Computed values

Na3UO4 in I4/mmm by r2SCAN+U → mean electron effective mass 4.50 electron masses